Within PET-OMat-S (machine-learned potential), ordered Ge0.25Si0.75O2 (space group #12) (+2.4% biaxial strain in the (001) plane) is found to have a volume of 8.7 Å³/atom. CaCd5O6 (space group P-62m) was studied in PBEsol+D3(BJ) (remark: doubtful: it includes the strain energy of another functional's geometry), where its energy of formation equals -1.37 eV/atom. HgMg2STe3Zn (space group #25) (-0.5% biaxial strain in the (001) plane) was studied in PBEsol, where its mean electron mass equals 0.11 m_e. ZrGe3O8 (space group C222) was studied in PBE, where its volume equals 11.8 Å³/atom. Within revTPSS, CaO3Ti (space group #221) (on the lattice of SrTiO3) is found to have a shear modulus (Hill average) of 100.3 GPa, a Young's modulus (Hill average) of 247.5 GPa, an elastic constant C11 of 304.0 GPa, an elastic constant C12 of 79.90 GPa and an elastic constant C44 of 93.18 GPa. Measurements on CaO3Ti (perovskite, Pnma) find a shear modulus of 104 GPa (isotropic aggregate value). CaO6SrTiZr (space group #216) was studied in PBE, where its energy of formation equals -3.17 eV/atom. Within optB86b-vdW, Co4GeTi (space group P-6m2) is found to have a calculated band gap of 0.00 eV. NaNdO6Zr2 (space group #225) was studied in PET-OMat-S (machine-learned potential), where its volume equals 14.1 Å³/atom. HfO4Si (space group #46) (+1% uniaxial strain along [100], other dimensions held) was studied in PBE, where its mean electron mass equals 0.78 m_e. Within MACE-MPA-0+D3(BJ) (machine-learned potential), HfSSe (space group #156) (-4.5% uniaxial strain along [0001], other dimensions held) is found to have an energy relative to the unstrained cell of 8.536 meV/atom and a uniaxial stress, positive in tension of -2.989 GPa. C3TaTiW (space group #156) (-0.5% biaxial strain in the (0001) plane) was studied in PET-MAD-S 1.6 (machine-learned potential), where its volume equals 10.5 Å³/atom. Within PET-OMat-S (machine-learned potential), Cu2NiRu (space group #123) is found to have a shear modulus (Hill average) of 52.70 GPa, a Young's modulus (Hill average) of 142.9 GPa, an elastic constant C11 of 205.7 GPa, an elastic constant C12 of 160.3 GPa, an elastic constant C13 of 146.9 GPa and an elastic constant C33 of 181.1 GPa.